DFT results

crystal, space group, case, theory, remark, result
InGaSe3, Cc, -, hybrid DFT (HSE06), -, calculated band gap 1.8 eV
YScN₂, "R3̄m, #166", -, DFT (r2SCAN), -, volume 13 Å³ per atom
Y₃BiMgSe₃, "Pm3̄m, #221", -, r²SCAN+rVV10, -, volume 26 Å³ per atom
BaIn₂Bi, "Cmcm, #63", -, r²SCAN+rVV10, -, calculated band gap 0.0 eV
LiZnTiWO₆, "P1̄, #2", -, r²SCAN+rVV10, -, net moment 0.0 μB per atom
RaAg₂GeO₄, "I222, #23", -, DFT (r2SCAN), -, electronic permittivity by r2SCAN 4.41
Sr₂SiSb₄, "I4̄2d, #122", -, hybrid DFT (HSE06), -, calculated least direct gap 0.23 eV
Mg₄VO₅, "R3̄m, #166", temperature: 300, Boltzmann equation in r²SCAN+U, -, "mean width of the phonons, as a share of their frequency, at 300 K by the Boltzmann equation in r2SCAN+U 0.64 %"
Rb₃Ge₂Br₇ (102̄) surface, "P2₁/c, #14", -, r²SCAN+rVV10, -, surface energy 0.2 J/m²
YZr₂Ni₃InBi₂, "Imm2, #44", "temperature: 900, bands: hse06, carriers: electrons, doping: 19", r²SCAN's bands fitted to HSE06's (with spin-orbit coupling), -, "band gap of the bands used, in HSE06 with spin-orbit coupling 0.35 eV"
YBiTeO₆, "P2₁2₁2₁, #19", -, DFT (r2SCAN), -, energy of formation -2.0 eV per atom
BiV₃O₉ (201̄) surface, "C2/m, #12", -, r²SCAN+rVV10, -, ionization potential 8.2 eV
CuAuAl2Te4, I-4, temperature: 300, "derived from AMSET without the carriers' screening of phonons (r²SCAN's bands fitted to HSE06's, with spin-orbit coupling), and from the phonons' Boltzmann equation (r²SCAN+rVV10)", -, peak figure of merit with electrons at 300 K for the calculated lattice 0.12
Ti2Nb3Al, P-3m1, -, DFT (r2SCAN), the magnetic order is undecided, net moment 0.0 μB per atom
K2NaAu2, P42/mnm, -, DFT (r2SCAN), -, density 5.35 g/cm³; cohesive energy 2.16 eV/atom; states at Fermi level 0.295 per eV per atom
Pm3Pd20As6, Fm-3m, -, DFT (r2SCAN), -, density 10.21 g/cm³; energy above competing phases 0 meV/atom; states at Fermi level 0.41 per eV per atom
BaSr₄O₅, "C2/m, #12", -, DFT (r2SCAN), -, lattice thermal conductivity in its best direction at 300 K by the Boltzmann equation in r2SCAN 5.00 W/(m K)
ScCuAl₄, "P4/mmm, #123", -, "phonons alone in PBEsol, at 300 K", -, mean free path of electrons at 300 K 16.7 nm
CsSnSb, "P3m1, #156", -, DFT (r2SCAN), -, volume 42 Å³ per atom
Cu₄Co₃RhO₈, "R3̄m, #166", "gap: HSE06, wavelength: 238, period: 96, width: 29, height: 144", "r²SCAN+U with the gap of HSE06, with independent particles", -, film's refractive index n at 238 nm 3.09; film's extinction coefficient k at 238 nm 1.66
TlAl₂As₃, "Cc, #9", -, r²SCAN+rVV10, -, energy of formation -0.4 eV per atom
CsCu₂VTe₄, "C2, #5", temperature: 300, Boltzmann equation in r²SCAN+rVV10, -, "mean lattice thermal conductivity at 300 K by the Boltzmann equation in r2SCAN 0.67 W/(m K); lattice thermal conductivity in its worst direction at 300 K by the Boltzmann equation in r2SCAN 0.37 W/(m K); ratio of the best direction's lattice thermal conductivity to the worst's at 300 K by the Boltzmann equation in r2SCAN 2.74; mean width of the phonons, as a share of their frequency, at 300 K by the Boltzmann equation in r2SCAN 1.71 %; share of the lattice thermal conductivity that is tunnelling between modes at 300 K by the Boltzmann equation in r2SCAN 10.74 %"
CaAl₂Si₂O₈, "P3̄c1, #165", -, DFT (r2SCAN), -, net moment 0.0 μB per atom
Cs₂Cd₂Te₃, "C2/c, #15", -, r²SCAN+rVV10, -, bulk modulus 22 GPa